At the r²SCAN+U+rVV10 level, Rb3NaCr2Cl9 (space group P-3m1) shows a Js of 0.22 T.
According to r²SCAN, Co5PtS8 (space group F-43m) has a Js of 0.057 T and a spin polarization ratio at the Fermi level of 63 %.